First-principles data

Ag4 S1 Se3 Te4 Y4 in Pm, shear strain of +3.6% between the [001] and [010] directions; r2SCAN+D3(BJ)-ATM; average electron effective mass: 0.56 m_e
As2 Li1 Pd1 Sr2 in P-6m2, -1% [010] uniaxial strain; DFT (r2SCAN); V/N: 23.5 A^3/atom
Cu5NiSn2 in R3m; PET-OMat-S (machine-learned potential) (remark: without LO-TO splitting); highest optical phonon frequency at Γ: 194 cm⁻¹
Ca2CeIn9 in I4/mmm; DFT-PBEsol; magnetic moment: 0.06 μB per atom
As2 Ba1 O6 in C2/c, -1.5% [001] uniaxial strain; DFT (r2SCAN); V/N: 14.2 A^3/atom
Co2 Fe1 Mn3 Ni6 in Pmm2, +2% (001) biaxial strain, out-of-plane dimension fixed; DFT (r2SCAN) (remark: doubtful: it relaxed to a cell whose proportions differ from the given one's by over 8%); N(E) within ~0.4 eV of EF: 0.571 states/eV per atom; spin polarisation near the Fermi level: -49.00 %; largest atomic spin magnetic moment: 3.711 μB; strain-induced change in total energy: 10.41 meV/atom; average in-plane normal stress (+ tensile, − compressive): 7.021 GPa
Cr1 P1 Pd1 in P-62m, 120° spin configuration; DFT-PBEsol; mean nearest-neighbour (NN) spacing: 2.401 Å
Al3 Co3 Ti2 in R-3m; PET-OMat-S (machine-learned potential); V/N: 13.4 A^3/atom